First-principles data

Within r2SCAN, of the electrons alone, at long wavelengths, TaOBr₃ [P4₂/m, #84] is found to have a n_max − n_min of 0.169 and an index of refraction (n) of 1.877. BiGaO₃ (bismuth gallium oxide) [Pc, #7] was studied in r2SCAN, of the electrons alone, at long wavelengths, where its n_max − n_min equals 0.195 and its index of refraction (n) equals 2.245.